First-principles data

With r²SCAN, we obtain for HfBa₂F₈ in Cm a ΔE_f of -4.17 eV/atom.
Calculations on FeMg₁₄Sb in P6̄m2 with r²SCAN yield a ΔE_f of 0.04 eV/atom.
With r²SCAN, we obtain for AuAg₂Mg₃Sc₂ in P4̄m2 a ΔE_f of -0.34 eV/atom.
Calculations on Cu₄RhSc₅ in P4/mmm with r²SCAN yield a ΔE_f of -0.42 eV/atom.
Calculations on PtCaH₂F₈ in C2/m with r²SCAN+rVV10 yield a ΔE_f of -2.24 eV/atom.
Calculations on Ru₃Mg₄Ca₄H₂₂ in P4̄3m with r²SCAN yield a ΔE_f of -0.56 eV/atom.
Calculations on TcCa₂NaN₄ in Pmn2₁ with r²SCAN yield a ΔE_f of -0.81 eV/atom.
With r²SCAN+rVV10, we obtain for Ga₄SiSe₇ in Pc a ΔE_f of -0.55 eV/atom.
With r²SCAN, we obtain for Cu₆RhNi in P4/mmm a ΔE_f of 0.04 eV/atom.
Calculations on Pd5In in C2/m with r²SCAN yield a ΔE_f of -0.34 eV/atom.
Experimentally, Cu2S (α) has a formation enthalpy of -79.5 kJ/mol (298.15 K). Calculations on Cu₂S in P2₁ with r²SCAN yield a ΔE_f of -0.19 eV/atom.
Calculations on ZnNb₂Ta in P4/mmm with r²SCAN yield a ΔE_f of -0.04 eV/atom.
With r²SCAN, we obtain for PbNaRbF₆ in P312 a ΔE_f of -2.59 eV/atom.
Calculations on FrCmTe₄ in P4/nbm with r²SCAN+rVV10 yield a ΔE_f of -1.07 eV/atom.
With r²SCAN, we obtain for IrNa₂Fr₂O₄ in C2/m a ΔE_f of -1.34 eV/atom.
Calculations on Hf₄CuN₃ in R3̄m with r²SCAN yield a ΔE_f of -1.42 eV/atom.
With r²SCAN, we obtain for Sc₂As in P4/nmm a ΔE_f of -1.10 eV/atom.
With r²SCAN, we obtain for Au₇Pt₅Ba in Imm2 a ΔE_f of -0.23 eV/atom.
Calculations on C₂₂H₁₄Cl₂F₄N₆O₂Zn in C2 with r²SCAN+rVV10 yield a ΔE_f of -0.31 eV/atom.
Calculations on Sn₃AlIr₄Y₂ in P4̄m2 with r²SCAN yield a ΔE_f of -0.65 eV/atom.
With r²SCAN, we obtain for Cu₄PtSi in C2/m a ΔE_f of -0.17 eV/atom.
Calculations on Ru₃Co in Pmmn with r²SCAN yield a ΔE_f of 0.12 eV/atom.
With r²SCAN, we obtain for In₃O₄ in Fd3̄m a ΔE_f of -1.65 eV/atom.
With r²SCAN, we obtain for Hf₂CSe MAX phase a ΔE_f of -1.31 eV/atom.